Simulation summary

DD-RSH-CAM predicts that a chromium-for-antimony substitution in orthorhombic Sb$_2$Se$_3$ (Wyckoff position 4c, coordinated by 5 Se at an average distance of 2.84 Å) (remark: this charge state isn't settled) has a nearest-neighbour distance d$_{NN}$ of Cr (neighbour: Se), charge 0 of 2.45 angstrom, a Δr(Cr) from the lattice site, q = 0 of 0.35 angstrom, a nearest-neighbour distance d$_{NN}$ of Cr (neighbour: Se), charge -1 of 2.66 angstrom and a Δr(Cr) from the lattice site, q = -1 of 0.24 angstrom.